Computed values

Within HSE06//r²SCAN+rVV10, the reaction O(surface) + 2 HCl(g) → 2 Cl(surface) + H2O(g) on initially bare α-Al₂O₃(0001) with 2.9 × 10¹⁴ O atoms/cm² each replaced by 2 Cl (1.37 nm² supercell) (remark: not checked against measurements) is found to have a mean reaction energy between zero coverage and this coverage of -1.36 eV and a mean differential reaction energy over the coverage step from 0.7 per nm² to this coverage of -1.26 eV.
Within r²SCAN+rVV10, the reaction OH(surface) + HCl(g) → Cl(surface) + H2O(g) on β-Si₃N₄(0001) with surface densities of 6.0 nm⁻² OH and 6.0 nm⁻² NH, following replacement of 4.0 nm⁻² OH with Cl (1.50 nm² supercell) (remark: not checked against measurements; the starting surface has a lower form) is found to have a mean reaction energy between zero coverage and this coverage of 0.26 eV and a mean differential reaction energy over the coverage step from 2.0 per nm² to this coverage of 0.26 eV.
The reaction S(surface) + H2O(g) → O(surface) + H2S(g) on MoS₂ monolayer with O on 0.7 S sites per nm² (1.40 nm² supercell) was studied in r²SCAN+rVV10 (remark: not checked against measurements), where its mean reaction energy between zero coverage and this coverage equals 1.10 eV.
The reaction O(surface) + F2(g) → 2 F(surface) + 1/2 O2(g) on F-substituted bixbyite In₂O₃(111) (initially bare, 0.6 O nm⁻² replaced, 2 F for each) (1.78 nm² supercell) was studied in HSE06//r²SCAN+rVV10 (remark: not checked against measurements), where its mean reaction energy between zero coverage and this coverage equals -5.24 eV.
The reaction 1/2 H2(g) → H(surface) on reconstructed clean β-Ga₂O₃(010) surface after adsorption of 2.9 H/nm² (1.37 nm² supercell) was studied in HSE06//r²SCAN+rVV10 (remark: not checked against measurements; a rebuilt layer, which a real surface needn't reach), where its mean reaction energy between zero coverage and this coverage equals -0.64 eV.
Within RPBE//r²SCAN+rVV10, the reaction O(surface) + 2 HBr(g) → 2 Br(surface) + H2O(g) on initially bare wurtzite ZnO(10-10), after replacing 3.0 O per nm² by 2 Br each (1.34 nm² cell) (remark: not checked against measurements; a rebuilt layer, which a real surface needn't reach) is found to have a mean reaction energy between zero coverage and this coverage of -2.00 eV and a mean differential reaction energy over the coverage step from 1.5 per nm² to this coverage of -1.95 eV.
The reaction F(g) → F(surface) on F-covered diamond(100) at 2.0 F atoms/nm², starting from the clean (2×1) symmetric-dimer surface (1.01 nm² supercell) was studied in r²SCAN+rVV10 (remark: this method missed its lab check on metals; r2SCAN+rVV10's magnetism here may be an artefact), where its mean reaction energy between zero coverage and this coverage equals -4.84 eV.
Within r²SCAN+rVV10, the reaction NH2(surface) + 1/2 Cl2(g) → Cl(surface) + 1/2 N2(g) + H2(g) on AlN(0001) having three Al–NH₂ and one Al–NH₃ per four top-layer Al atoms, with 9.0 Al–NH₂ per nm² then converted to Al–Cl (1.00 nm² supercell) (remark: not checked against measurements; the polar slab has an unscreened field) is found to have a mean reaction energy between zero coverage and this coverage of -0.68 eV.
Within rev-vdW-DF2//r²SCAN+rVV10, the reaction F(g) → F(surface) on initially unpassivated iridium (111) surface with fluorine adsorbed to an areal density of 15.7 atoms/nm² (0.76 nm² supercell) (remark: r2SCAN+rVV10 missed its lab check) is found to have a mean reaction energy between zero coverage and this coverage of -3.58 eV.
The reaction HF(g) → HF(surface, split or whole) on Si(111) bearing one H per top Si atom, following adsorption of 2.6 HF per nm² (1.15 nm² supercell) was studied in HSE06//r²SCAN+rVV10 (remark: r2SCAN+rVV10 missed its lab check on metals; a rebuilt layer, which a real surface needn't reach), where its mean reaction energy between zero coverage and this coverage equals -0.93 eV and its mean differential reaction energy over the coverage step from 1.7 per nm² to this coverage equals -1.36 eV.
Within rev-vdW-DF2//r²SCAN+rVV10, the reaction O(surface) + Cl2(g) → 2 Cl(surface) + 1/2 O2(g) on bare anatase TiO₂(101) after chlorine-for-oxygen substitution (3.4 O nm⁻² replaced, Cl:O exchange ratio 2:1) (1.16 nm² supercell) (remark: not checked against measurements) is found to have a mean reaction energy between zero coverage and this coverage of -0.08 eV.
Within rev-vdW-DF2//r²SCAN+rVV10, the reaction N(g) → N(surface) on initially unpassivated molybdenum (100) surface with nitrogen adsorbed to an areal density of 10.1 atoms/nm² (0.79 nm² supercell) (remark: r2SCAN+rVV10 missed its lab check; a rebuilt layer, which a real surface needn't reach; r2SCAN+rVV10's magnetism here may be an artefact) is found to have a mean reaction energy between zero coverage and this coverage of -7.20 eV.
Within rev-vdW-DF2//r²SCAN+rVV10, the reaction O(surface) + 2 HF(g) → 2 F(surface) + H2O(g) on initially bare monoclinic HfO2(-111), after replacing 5.3 O per nm² by 2 F each (1.31 nm² cell) (remark: not checked against measurements) is found to have a mean reaction energy between zero coverage and this coverage of -1.77 eV and a mean differential reaction energy over the coverage step from 3.1 per nm² to this coverage of -1.36 eV.
Within r²SCAN+rVV10, the reaction S(g) → S(surface) on initially bare Cu(111), after adsorbing 18.2 S per nm² (0.66 nm² cell) (remark: this method missed its lab check; a rebuilt layer, which a real surface needn't reach) is found to have a mean reaction energy between zero coverage and this coverage of -3.93 eV.
Within rev-vdW-DF2//r²SCAN+rVV10, the reaction O(g) → O(surface) on O-covered Ge(100) at 1.6 O atoms/nm², starting from the clean p(2×2) buckled-dimer surface (1.28 nm² supercell) (remark: r2SCAN+rVV10 missed its lab check on metals; a rebuilt layer, which a real surface needn't reach) is found to have a mean reaction energy between zero coverage and this coverage of -5.52 eV.
Within rev-vdW-DF2//r²SCAN+rVV10, the reaction H2O(g) → O(surface) + H2(g) on initially unpassivated aluminum (111) surface with oxygen adsorbed to an areal density of 1.2 atoms/nm² (0.83 nm² supercell) (remark: r2SCAN+rVV10 missed its lab check) is found to have a mean reaction energy between zero coverage and this coverage of -1.96 eV.